Zr4VRu5 [P4/mmm] / r²SCAN / maximum spin moment within an atomic sphere 1.12 μB
monoclinic HgPdF₄ [P2₁/c] / r²SCAN / maximum spin moment within an atomic sphere 1.37 μB / splitting between spin-up and spin-down bands averaged over the top 1 eV of filled states 0.027 eV / avg. spin splitting (CBM to CBM + 1 eV) 0.089 eV
triclinic Sr₂Ni(SeO₃)₃ [P1̄] / r²SCAN+U / maximum spin moment within an atomic sphere 1.70 μB
MnHC2O3 [P21/c] / r²SCAN / maximum spin moment within an atomic sphere 4.15 μB / energy difference E_non-AM − E_AM between the most stable non-altermagnetic and altermagnetic orders -12 meV per magnetic atom
Rb3Mg2NpSe6 [C2/m] / r²SCAN+rVV10 / maximum spin moment within an atomic sphere 2.65 μB
tetragonal AlAm₂TaO₆ [I4/m] / r²SCAN / maximum spin moment within an atomic sphere 6.24 μB
monoclinic K₄TcO₄ [C2/m] / r²SCAN / maximum spin moment within an atomic sphere 0.48 μB
tetragonal AcMnO₄ [I4₁/amd] / r²SCAN+U / maximum spin moment within an atomic sphere 1.54 μB